Calculated properties

Q: What does DFT (PBE) give for Ti3Mo3Al2C4 (P-3m1, no. 164) (remark: doubtful: it includes the strain energy of another functional's geometry)?
A: The formation energy is -0.57 eV atom⁻¹.

Q: What does SCAN give for orthorhombic La2CuO4 (remark: doubtful: it includes the strain energy of another functional's geometry)?
A: The formation energy is -2.94 eV atom⁻¹.

Task: estimate the DFT (PBEsol) result for Zr2N2O (I4/mmm, no. 139).
Answer: formation energy -2.23 eV atom⁻¹

Task: estimate the DFT (LDA) result for ordered Sn0.25Si0.75Se2 (P-4, no. 81).
Answer: formation energy -0.36 eV atom⁻¹

Q: What does PET-MAD-S 1.6 (machine-learned potential) give for a nanosheet of GeGaSbTe4?
A: The formation energy is -0.13 eV atom⁻¹.

Q: What does PBE+U give for RbK2MnO3 (C2/m)?
A: The formation energy is -1.67 eV atom⁻¹.

Task: estimate the DFT (PBEsol) result for Ti2NbPt (Fm-3m, no. 225).
Answer: formation energy -0.57 eV atom⁻¹

Task: estimate the WC result for Ni2SiGe (Pmc21) (remark: doubtful: it includes the strain energy of another functional's geometry).
Answer: formation energy -0.45 eV atom⁻¹

Q: What does SevenNet-0 (machine-learned potential) give for rock-salt SiC?
A: The formation energy is 0.46 eV atom⁻¹.
Measurements on SiC (phase not stated) find a formation enthalpy of -65.3 kJ/mol (298 K).

Task: estimate the MACE-MPA-0+D3(BJ) (machine-learned potential) result for CuAu-ordered AgInSe2 (P-4m2, no. 115).
Answer: formation energy -0.38 eV atom⁻¹
Experimentally, AgInSe2 (I-42d) has a formation enthalpy of -241.8 kJ/mol, or -0.6265 eV/atom.

Q: What does DFT (PBE) give for NbTi3Si4 (Pmmm, no. 47)?
A: The formation energy is -0.48 eV atom⁻¹.

Task: estimate the DFT (PBEsol) result for PbCdSSe (R3m, no. 160).
Answer: formation energy -0.40 eV atom⁻¹

Task: estimate the DFT (LDA) result for Al3GaN4 (P3m1) (remark: doubtful: it includes the strain energy of another functional's geometry).
Answer: formation energy -1.70 eV atom⁻¹

Q: What does vdW-DF-C09 give for NbSTe (P-6m2, no. 187) (remark: doubtful: it includes the strain energy of another functional's geometry)?
A: The formation energy is -0.89 eV atom⁻¹.

Q: What does PET-OMat-S (machine-learned potential) give for CdBe4Se5 (I-4m2, no. 119)?
A: The formation energy is -0.72 eV atom⁻¹.

Task: estimate the DFT (PBEsol) result for ordered Ge0.375Si0.625 (Cmm2, no. 35).
Answer: formation energy 0.01 eV atom⁻¹

Q: What does MACE-MPA-0 (machine-learned potential) give for Ge2V2Te5 (P-3m1, no. 164) (remark: doubtful: it includes the strain energy of another functional's geometry)?
A: The formation energy is -0.12 eV atom⁻¹.

Task: estimate the DFT (PBEsol) result for Mg2Nb (Fddd, no. 70).
Answer: formation energy 0.48 eV atom⁻¹

Task: estimate the MACE-MPA-0 (machine-learned potential) result for TiNb4VN6 (P3m1, no. 156).
Answer: formation energy -1.09 eV atom⁻¹

Q: What does DFT (r2SCAN) give for Ce3ZrO8 (P4/mmm, no. 123)?
A: The formation energy is -3.74 eV atom⁻¹.

Q: What does DFT (PBE) give for Sc6Os7Ni16 (Fm-3m, no. 225)?
A: The formation energy is -0.21 eV atom⁻¹.

Q: What does DFT (PBEsol) give for MnVP2 (P-3m1, no. 164)?
A: The formation energy is -0.75 eV atom⁻¹.

Q: What does DFT (PBE) give for Ca2SnS4 (Ama2, no. 40)?
A: The formation energy is -1.34 eV atom⁻¹.

Task: estimate the PW91 result for HfTiWC (P-6m2, no. 187).
Answer: formation energy -0.22 eV atom⁻¹